| crystal | case | functional | remark | mean density of states in a window of roughly ±0.4 eV centred on E_F [states/eV per atom] |
|---|---|---|---|---|
| cubic BaNbO3 | substitutional Li on the Nb site, 1 of 8 replaced | DFT-PBEsol | doubtful | 0.235 |